- fluorinated monoclinic ZrO2(-111), with 18.0 F per nm², ligand transfer F* + SnCl4 → Cl* + SnFCl3, which hands Cl to a top Zr atom (originally bonded to 5 F and 3 O), 1.33 nm² cell: RPBE//r2SCAN+rVV10 (remark: not checked against measurements; the starting site has a lower form; the surface is metastable, as it has a lower form) adsorption energy of the reactant in the initial state, negative when bound 0.40 eV, reaction energy before product desorption, relative to the separated reactants 1.93 eV
- hydroxylated rutile SnO2(110), with 4.7 terminal OH and 4.7 bridging OH per nm², etch step *Sn + *OH + HF(g) → *Sn-F + H2O(g) (HF turning OH into H2O), 1.29 nm² cell: HSE06-D3(BJ)//r2SCAN+rVV10 (remark: not checked against measurements; sensitive to the slab's thickness) energy of adsorption before reaction (negative = favourable) -0.70 eV, overall reaction energy (isolated reactants to isolated products) -0.17 eV, energy of reaction for the most favourable site examined, with reactants and products at infinite separation -0.17 eV
- α-cristobalite SiO2(101) with 4.9 single silanols per nm², reaction OH* + EtOH → OEt* + H2O (surface group's replacement), 1.63 nm² cell: HSE06-D3(BJ)//r2SCAN+rVV10 with a CCSD(T) cluster correction (remark: not checked against measurements) pre-reaction adsorption energy (negative = energetically favorable) -0.84 eV, overall reaction energy ΔE (isolated reactants → isolated products) -0.10 eV, ΔE (separated reactants → adsorbed products, before desorption) -0.84 eV, E_des of the gas-phase product 0.74 eV
- (0001) face of β-Si3N4 bearing 6.0 NH2 and 6.0 NH per 100 Å², reaction N-H* + SiMe4 → N-SiMe3* + CH4 (first ligand exchange), 1.50 nm² cell: RPBE//r2SCAN+rVV10 (remark: not checked against measurements) pre-reaction adsorption energy (negative = energetically favorable) 0.19 eV, overall reaction energy ΔE (isolated reactants → isolated products) -0.25 eV, ΔE (separated reactants → adsorbed products, before desorption) -0.17 eV, E_des of the gas-phase product -0.08 eV
- Si(100)-(2×1), with one H on each dimer atom, etch step (*Si)2(*SiH)Si• + PF5(g) → (*Si)2(*SiH)SiF + PF4(g) (the dangling bond taking F from PF5), 1.18 nm² cell: r2SCAN+rVV10 (remark: not checked against measurements) energy of adsorption before reaction (negative = favourable) -0.38 eV
- hydroxylated bixbyite In2O3(111) with 3.4 bridging OH/nm², reaction O-Sn(OMe)3* + H2O → O-Sn(OH)(OMe)2* + MeOH (co-reactant's ligand exchange; following O-H* + Sn(OMe)4 → O-Sn(OMe)3* + MeOH; the grafted Sn is bonded to two O of the surface), 1.78 nm² cell: r2SCAN+rVV10 (remark: not checked against measurements) ΔE_ads before reaction (negative if bound) -1.34 eV, reaction energy ΔE, separated reactants → separated products 0.10 eV, energy of reaction from isolated reactants to isolated products, at the best site identified 0.03 eV, reaction energy ΔE, separated reactants → adsorbed products (before desorption) -0.40 eV, desorption energy of the gas-phase product 0.51 eV
- (111) surface of germanium with every outermost atom terminated by a single hydrogen atom, etch step (*Ge)GeHF2 + HCl(g) → *GeH + GeHClF2(g) (HCl breaking the last Ge-Ge back bond), 1.25 nm² cell: RPBE//r2SCAN+rVV10 (remark: not checked against measurements) energy of adsorption before reaction (negative = favourable) -0.03 eV, overall reaction energy (isolated reactants to isolated products) -0.20 eV, energy of the adsorbed products relative to the separated reactants -0.09 eV, desorption energy E_des of the volatile product -0.12 eV
- fluorinated w-ZnO(10-10) (11.9 F/nm²), ligand transfer F* + ZrCl4 → Cl* + ZrFCl3, which hands Cl to a top Zn atom (originally bonded to 4 F and 1 O), 1.34 nm² cell: r2SCAN+rVV10 (remark: not checked against measurements; other bonds change too; the surface is metastable, as it has a lower form) adsorption energy of the reactant in the initial state, negative when bound -2.29 eV
- hydroxylated monoclinic HfO2(-111) surface bearing 2.3 terminal OH and 2.3 bridging OH per nm², reaction O-H* + AsCl3 → O-AsCl2* + HCl (first ligand exchange), 1.31 nm² cell: RPBE//r2SCAN+rVV10 (remark: not checked against measurements; includes a rearrangement of the surface; the reference surface relaxed to a lower form; the surface rearranged as it relaxed) pre-reaction adsorption energy (negative = energetically favorable) -0.15 eV
- otherwise clean InN(10-10), reaction NH3(g) + C2H5* → NH2* + C2H6(g) (exchange with a surface group; the molecule's H atom bonds to the surface group's C atom, and the rest of the molecule stays on the surface) at a surface In atom, a neighbouring N bears H, 1.61 nm² cell: rev-vdW-DF2//r2SCAN+rVV10 (remark: not checked against measurements) ΔE_ads before reaction (negative if bound) -1.35 eV, reaction energy ΔE, separated reactants → separated products -0.60 eV, reaction energy ΔE, separated reactants → adsorbed products (before desorption) -0.24 eV
- Si0.5Ge0.5(100)(2×1) with one H per dimer atom, etch step (*Si)2(*SiH)GeF + HF(g) → (*Si)2GeF2 + *SiH2 (HF breaking the Ge-Si dimer bond), at a site where one Ge atom starts bonded to F at 1.76, Si at 2.40, Si at 2.41, Si at 2.45 Å, 1.22 nm² cell: ωB97M-V//r2SCAN+rVV10 (remark: not checked against measurements; one random arrangement of the alloy) adsorption energy of the reactant in the initial state, negative when bound -0.55 eV
- β-ZrF4(-111), ligand transfer F* + TiCl4 → Cl* + TiFCl3, which hands Cl to a top Zr atom (originally bonded to 6 F), 1.80 nm² cell: ωB97M-V//r2SCAN+rVV10 (remark: not checked against measurements) adsorption energy of the reactant in the initial state, negative when bound -0.54 eV, overall reaction energy, separated reactants to separated products 0.06 eV, reaction energy before product desorption, relative to the separated reactants -0.67 eV, desorption energy of the volatile product 0.73 eV